Computed values

According to transition-state theory on r2SCAN+rVV10, the reaction Ge2H6(g) → GeH3* + GeH3* (dissociative adsorption; the two halves go to facing atoms of two dimer rows) at whichever two nearby dimer atoms give the lowest path (bare Ge and bare Ge) on clean Si(001)-2x1 surface whose first and second atomic layers are Ge (2.36 nm² supercell) (remark: this method missed its lab check on barriers) has a log₁₀ of the rate of crossing the barrier from the gas, per free site, in s⁻¹, at p = 1 Torr and T = 400 °C of 0.6, a log₁₀ of the rate of crossing the barrier from the gas, per free site, in s⁻¹, at p = 1 Torr and T = 600 °C of 0.9, a log₁₀ of the rate of crossing the barrier from the gas, per free site, in s⁻¹, at p = 1 Torr and T = 800 °C of 1.1, a log₁₀ of the rate of crossing the barrier from the gas, per free site, in s⁻¹, at p = 1 Torr and T = 1000 °C of 1.2, a log k (base 10, s⁻¹) referenced to the adsorbed state, T = 400 °C of 7.3 and a log k (base 10, s⁻¹) referenced to the adsorbed state, T = 600 °C of 8.4. At the transition-state theory on RPBE//r2SCAN+rVV10 level, the etch step (*O)TiF3 + HF(g) → *OH + TiF4(g) (HF breaking the last Ti-O back bond; once the site has reacted with 2 HF; Ti in place of the reacting Si atom; the site also has a dative bond to *OH) on α-cristobalite SiO₂ cut along the (101) plane and hydroxylated to 4.9 Q³ Si–OH groups per nm² (cell area 1.63 nm²) (remark: r2SCAN+rVV10 missed its lab check on barriers; a higher saddle may lie on the way; the products lie above the transition state) shows a base-10 logarithm of the reaction rate in s⁻¹ per unoccupied site, starting from the gaseous reactant at 1 Torr and 25 °C of -11.9, a base-10 logarithm of the reaction rate in s⁻¹ per unoccupied site, starting from the gaseous reactant at 1 Torr and 250 °C of -6.0, a base-10 logarithm of the reaction rate in s⁻¹ per unoccupied site, starting from the gaseous reactant at 1 Torr and 600 °C of -2.8, a decadic logarithm of the barrier-crossing rate constant in s⁻¹ from the adsorbed state at 25 °C of -5.9 and a decadic logarithm of the barrier-crossing rate constant in s⁻¹ from the adsorbed state at 250 °C of 1.7. At the transition-state theory on r2SCAN+rVV10 level, the reaction AsH3(g) + H* → AsH2* + H2(g) (exchange with a surface group; the two bonds swap partners) at a surface Si atom on H-terminated Si(001)-(2×1) (2.36 nm² supercell) (remark: not checked against measurements) shows a log₁₀ of the rate of crossing the barrier from the gas, per free site, in s⁻¹, at p = 1 Torr and T = 400 °C of -10.9, a log₁₀ of the rate of crossing the barrier from the gas, per free site, in s⁻¹, at p = 1 Torr and T = 600 °C of -7.7, a log₁₀ of the rate of crossing the barrier from the gas, per free site, in s⁻¹, at p = 1 Torr and T = 800 °C of -5.6 and a log₁₀ of the rate of crossing the barrier from the gas, per free site, in s⁻¹, at p = 1 Torr and T = 1000 °C of -4.1. According to transition-state theory on r2SCAN+rVV10, the reaction SiH2Cl2(g) → SiHCl2* + H* (dissociative adsorption; SiHCl2 goes to the P atom and H to the Si atom) at the two atoms of one dimer (bare Si and bare P) on clean (001) surface of silicon with 2×1 periodicity (2.36 nm² supercell) (remark: this method missed its lab check on barriers; a lower path may exist) has a log₁₀ of the rate of crossing the barrier from the gas, per free site, in s⁻¹, at p = 1 Torr and T = 400 °C of -0.1, a log₁₀ of the rate of crossing the barrier from the gas, per free site, in s⁻¹, at p = 1 Torr and T = 600 °C of 0.3, a log₁₀ of the rate of crossing the barrier from the gas, per free site, in s⁻¹, at p = 1 Torr and T = 800 °C of 0.5, a log₁₀ of the rate of crossing the barrier from the gas, per free site, in s⁻¹, at p = 1 Torr and T = 1000 °C of 0.8, a log k (base 10, s⁻¹) referenced to the adsorbed state, T = 400 °C of 7.4 and a log k (base 10, s⁻¹) referenced to the adsorbed state, T = 600 °C of 8.3. At the transition-state theory on ωB97M-V//r2SCAN+rVV10 with a CCSD(T) cluster correction level, the reaction N-BCl2* + NH3 → N-BCl(NH2)* + HCl (co-reactant's ligand exchange; following N-H* + BCl3 → N-BCl2* + HCl; the grafted B is bonded to one NH of the surface) on (0001) surface of β-Si₃N₄ covered by 6.0 NH₂ and 6.0 NH per nm² (1.50 nm² supercell) (remark: r2SCAN+rVV10 missed its lab check on barriers; the products lie above the transition state) shows a log₁₀ of the rate of crossing the barrier from the gas, per free site, in s⁻¹, at p = 1 Torr and T = 200 °C of 4.6, a log₁₀ of the rate of crossing the barrier from the gas, per free site, in s⁻¹, at p = 1 Torr and T = 300 °C of 4.0, a log₁₀ of the rate of crossing the barrier from the gas, per free site, in s⁻¹, at p = 1 Torr and T = 400 °C of 3.6, a log k (base 10, s⁻¹) referenced to the adsorbed state, T = 100 °C of 7.3, a log k (base 10, s⁻¹) referenced to the adsorbed state, T = 200 °C of 8.5 and a log k (base 10, s⁻¹) referenced to the adsorbed state, T = 300 °C of 9.3. At the transition-state theory on r2SCAN+rVV10 level, the reaction NH3(g) + H* → NH2* + H2(g) (exchange with a surface group; the molecule's H atom bonds to the surface group's H atom, and the rest of the molecule stays on the surface) at a surface Al atom on otherwise bare AlN(112̄0) (1.07 nm² supercell) (remark: not checked against measurements; a higher saddle may lie on the way; the barrier may be largely the molecule's release from another site) shows a log₁₀ of the rate of crossing the barrier from the gas, per free site, in s⁻¹, at p = 1 Torr and T = 1100 °C of 3.8, a log₁₀ of the rate of crossing the barrier from the gas, per free site, in s⁻¹, at p = 1 Torr and T = 1350 °C of 3.6, a log₁₀ of the rate of crossing the barrier from the gas, per free site, in s⁻¹, at p = 1 Torr and T = 1600 °C of 3.5, a log k (base 10, s⁻¹) referenced to the adsorbed state, T = 1100 °C of 7.2, a log k (base 10, s⁻¹) referenced to the adsorbed state, T = 1350 °C of 8.2 and a log k (base 10, s⁻¹) referenced to the adsorbed state, T = 1600 °C of 8.9. At the transition-state theory on HSE06-D3(BJ)//r2SCAN+rVV10 with a ωB97M-V cluster correction level, the etch step (*Ge)(*GeH)2GeH + HF(g) → (*Ge)(*GeH)2GeF + H2(g) (HF replacing H) on H-covered Ge(110) with one adatom bound to each topmost Ge (cell area 1.36 nm²) (remark: r2SCAN+rVV10 missed its lab check on barriers) shows a base-10 logarithm of the reaction rate in s⁻¹ per unoccupied site, starting from the gaseous reactant at 1 Torr and 25 °C of -21.2, a base-10 logarithm of the reaction rate in s⁻¹ per unoccupied site, starting from the gaseous reactant at 1 Torr and 250 °C of -10.6, a base-10 logarithm of the reaction rate in s⁻¹ per unoccupied site, starting from the gaseous reactant at 1 Torr and 600 °C of -4.9 and a decadic logarithm of the barrier-crossing rate constant in s⁻¹ from the adsorbed state at 25 °C of -14.2. According to transition-state theory on rev-vdW-DF2//r2SCAN+rVV10, the reaction SiHCl3(g) → SiHCl2* + Cl* (dissociative adsorption) at the two atoms of one dimer (bare Si and bare Si) on hydrogen-covered Si(001)-(2×1) surface, apart from the reaction site, with one gallium atom in the nearest equivalent top-layer site that has no bond to the reaction site (Ga without H, 2.36 nm² supercell) (remark: r2SCAN+rVV10 missed its lab check on barriers) has a log₁₀ of the rate of crossing the barrier from the gas, per free site, in s⁻¹, at p = 1 Torr and T = 400 °C of 2.3, a log₁₀ of the rate of crossing the barrier from the gas, per free site, in s⁻¹, at p = 1 Torr and T = 600 °C of 2.1, a log₁₀ of the rate of crossing the barrier from the gas, per free site, in s⁻¹, at p = 1 Torr and T = 800 °C of 2.0, a log₁₀ of the rate of crossing the barrier from the gas, per free site, in s⁻¹, at p = 1 Torr and T = 1000 °C of 2.0, a log k (base 10, s⁻¹) referenced to the adsorbed state, T = 400 °C of 10.3 and a log k (base 10, s⁻¹) referenced to the adsorbed state, T = 600 °C of 10.6. According to transition-state theory on rev-vdW-DF2//r2SCAN+rVV10, the ligand transfer F* + AlCl(CH3)2 → Cl* + AlF(CH3)2, which hands Cl to a top Al atom (originally bonded to 3 O and 3 F; already with 2 Cl in place of as many F) on fluorinated α-phase Al₂O₃(0001) with 15.3 F per square nanometre (1.37 nm² supercell) (remark: r2SCAN+rVV10 missed its lab check on barriers; a lower path may exist; a surface atom is also pulled from its site; the products lie above the transition state) has a log10 of the rate per vacant site in s⁻¹ for barrier crossing from the gas phase, 1 Torr and 150 °C of -14.9, a log10 of the rate per vacant site in s⁻¹ for barrier crossing from the gas phase, 1 Torr and 250 °C of -12.0, a log10 of the rate per vacant site in s⁻¹ for barrier crossing from the gas phase, 1 Torr and 350 °C of -10.1, a common logarithm of the elementary-step rate constant in s⁻¹ at 150 °C, referenced to the adsorbed state of -6.1, a common logarithm of the elementary-step rate constant in s⁻¹ at 250 °C, referenced to the adsorbed state of -2.6 and a common logarithm of the elementary-step rate constant in s⁻¹ at 350 °C, referenced to the adsorbed state of -0.3. At the transition-state theory on HSE06-D3(BJ)//r2SCAN+rVV10 level, the ligand transfer F* + SiHCl(CH3)2 → Cl* + SiHF(CH3)2, which hands Cl to a top In atom (originally bonded to 6 F) on InF₃ surface with (011̄2) orientation (1.17 nm² supercell) (remark: r2SCAN+rVV10 missed its lab check on barriers) shows a log10 of the rate per vacant site in s⁻¹ for barrier crossing from the gas phase, 1 Torr and 150 °C of 3.8, a log10 of the rate per vacant site in s⁻¹ for barrier crossing from the gas phase, 1 Torr and 250 °C of 3.4, a log10 of the rate per vacant site in s⁻¹ for barrier crossing from the gas phase, 1 Torr and 350 °C of 3.1, a common logarithm of the elementary-step rate constant in s⁻¹ at 150 °C, referenced to the adsorbed state of 10.6, a common logarithm of the elementary-step rate constant in s⁻¹ at 250 °C, referenced to the adsorbed state of 11.2 and a common logarithm of the elementary-step rate constant in s⁻¹ at 350 °C, referenced to the adsorbed state of 11.5. At the transition-state theory on HSE06-D3(BJ)//r2SCAN+rVV10 level, the ligand transfer F* + SiCl4 → Cl* + SiFCl3, which hands Cl to a top Ti atom (originally bonded to 4 O and 2 F) on fluorinated anatase TiO₂(101) surface bearing 10.3 F per nm² (1.16 nm² supercell) (remark: r2SCAN+rVV10 missed its lab check on barriers) shows a log10 of the rate per vacant site in s⁻¹ for barrier crossing from the gas phase, 1 Torr and 150 °C of -12.0, a log10 of the rate per vacant site in s⁻¹ for barrier crossing from the gas phase, 1 Torr and 250 °C of -9.6, a log10 of the rate per vacant site in s⁻¹ for barrier crossing from the gas phase, 1 Torr and 350 °C of -7.9, a common logarithm of the elementary-step rate constant in s⁻¹ at 150 °C, referenced to the adsorbed state of -6.1, a common logarithm of the elementary-step rate constant in s⁻¹ at 250 °C, referenced to the adsorbed state of -2.8 and a common logarithm of the elementary-step rate constant in s⁻¹ at 350 °C, referenced to the adsorbed state of -0.5. According to transition-state theory on r2SCAN+rVV10, the reaction AsH3(g) → AsH2* + H* (dissociative adsorption) at the two atoms of one dimer (bare Si and bare Si) on clean Si(001)-(2×1) with a single subsurface Sb dopant atom just under the site (2.36 nm² supercell) (remark: this method missed its lab check on barriers) has a log₁₀ of the rate of crossing the barrier from the gas, per free site, in s⁻¹, at p = 1 Torr and T = 400 °C of 4.4, a log₁₀ of the rate of crossing the barrier from the gas, per free site, in s⁻¹, at p = 1 Torr and T = 600 °C of 4.0, a log₁₀ of the rate of crossing the barrier from the gas, per free site, in s⁻¹, at p = 1 Torr and T = 800 °C of 3.8 and a log₁₀ of the rate of crossing the barrier from the gas, per free site, in s⁻¹, at p = 1 Torr and T = 1000 °C of 3.6. At the transition-state theory on HSE06-D3(BJ)//r2SCAN+rVV10 level, the reaction H2(g) + Cl* → H* + HCl(g) (exchange with a surface group; the two bonds swap partners) at a surface Sn atom next to Ge on Cl-covered Ge(001)-2×1 (2.56 nm² cell) (remark: not checked against measurements) shows a log₁₀ of the rate of crossing the barrier from the gas, per free site, in s⁻¹, at p = 1 Torr and T = 300 °C of -10.4, a log₁₀ of the rate of crossing the barrier from the gas, per free site, in s⁻¹, at p = 1 Torr and T = 400 °C of -8.3 and a log₁₀ of the rate of crossing the barrier from the gas, per free site, in s⁻¹, at p = 1 Torr and T = 500 °C of -6.7. At the transition-state theory on HSE06-D3(BJ)//r2SCAN+rVV10 level, the reaction SiHCl(g) + H* → SiH2Cl* (insertion in a surface bond) at a surface Si atom on H-covered 4H-SiC(11-20) (1.07 nm² cell) (remark: not checked against measurements) shows a log₁₀ of the rate of crossing the barrier from the gas, per free site, in s⁻¹, at p = 1 Torr and T = 1100 °C of 3.6, a log₁₀ of the rate of crossing the barrier from the gas, per free site, in s⁻¹, at p = 1 Torr and T = 1350 °C of 3.4, a log₁₀ of the rate of crossing the barrier from the gas, per free site, in s⁻¹, at p = 1 Torr and T = 1600 °C of 3.2, a log k (base 10, s⁻¹) referenced to the adsorbed state, T = 1100 °C of 11.1, a log k (base 10, s⁻¹) referenced to the adsorbed state, T = 1350 °C of 11.3 and a log k (base 10, s⁻¹) referenced to the adsorbed state, T = 1600 °C of 11.4. At the transition-state theory on r2SCAN+rVV10 level, the reaction AsH3(g) + CH3* → AsH2* + CH4(g) (exchange with a surface group; the molecule's H atom bonds to the surface group's C atom, and the rest of the molecule stays on the surface) at a surface Ga atom on otherwise bare GaAs(110) (next to an H-covered As atom, in-plane cell area 1.35 nm²) (remark: not checked against measurements; the barrier may be largely the molecule's release from another site) shows a log₁₀ of the rate of crossing the barrier from the gas, per free site, in s⁻¹, at p = 1 Torr and T = 400 °C of -6.1, a log₁₀ of the rate of crossing the barrier from the gas, per free site, in s⁻¹, at p = 1 Torr and T = 550 °C of -4.6, a log₁₀ of the rate of crossing the barrier from the gas, per free site, in s⁻¹, at p = 1 Torr and T = 700 °C of -3.5, a log k (base 10, s⁻¹) referenced to the adsorbed state, T = 400 °C of -0.8, a log k (base 10, s⁻¹) referenced to the adsorbed state, T = 550 °C of 1.5 and a log k (base 10, s⁻¹) referenced to the adsorbed state, T = 700 °C of 3.1. According to transition-state theory on rev-vdW-DF2//r2SCAN+rVV10, the etch step *Hf + *OH + HCl(g) → *Hf-Cl + H2O(g) (HCl turning OH into H2O; once the site has reacted with 1 HCl) on clean m-HfO₂(1̄11) (1.31 nm² supercell) (remark: not checked against measurements; a barrierless path may exist; the products lie above the transition state) has a log10 of the rate per vacant site in s⁻¹ for barrier crossing from the gas phase, 1 Torr and 600 °C of 4.2, a common logarithm of the elementary-step rate constant in s⁻¹ at 25 °C, referenced to the adsorbed state of 10.1, a common logarithm of the elementary-step rate constant in s⁻¹ at 250 °C, referenced to the adsorbed state of 11.1 and a common logarithm of the elementary-step rate constant in s⁻¹ at 600 °C, referenced to the adsorbed state of 11.6. According to transition-state theory on RPBE//r2SCAN+rVV10, the etch step CHF3(g) → CF2 (near the surface, with no covalent bond to it) + F (on 1 Ga) + H (on 1 N) (CHF3 breaking its C-F bond) on bare GaN(101̄0) slab (cell area 0.99 nm²) (remark: not checked against measurements) has a base-10 logarithm of the reaction rate in s⁻¹ per unoccupied site, starting from the gaseous reactant at 1 Torr and 25 °C of -7.2, a base-10 logarithm of the reaction rate in s⁻¹ per unoccupied site, starting from the gaseous reactant at 1 Torr and 250 °C of -3.1 and a base-10 logarithm of the reaction rate in s⁻¹ per unoccupied site, starting from the gaseous reactant at 1 Torr and 600 °C of -0.7. According to transition-state theory on rev-vdW-DF2//r2SCAN+rVV10, the reaction SiH2Cl2(g) → SiH2Cl* + Cl* (dissociative adsorption) at the two atoms of one dimer (bare Si and bare Si) on H-precovered Si₀.₂₅Ge₀.₇₅(001)-(2×1), reaction site excepted (2.51 nm² supercell) (remark: r2SCAN+rVV10 missed its lab check on barriers; one random arrangement of the alloy) has a log₁₀ of the rate of crossing the barrier from the gas, per free site, in s⁻¹, at p = 1 Torr and T = 300 °C of 2.7, a log₁₀ of the rate of crossing the barrier from the gas, per free site, in s⁻¹, at p = 1 Torr and T = 400 °C of 2.5, a log₁₀ of the rate of crossing the barrier from the gas, per free site, in s⁻¹, at p = 1 Torr and T = 500 °C of 2.4, a log k (base 10, s⁻¹) referenced to the adsorbed state, T = 300 °C of 10.5, a log k (base 10, s⁻¹) referenced to the adsorbed state, T = 400 °C of 10.7 and a log k (base 10, s⁻¹) referenced to the adsorbed state, T = 500 °C of 10.8.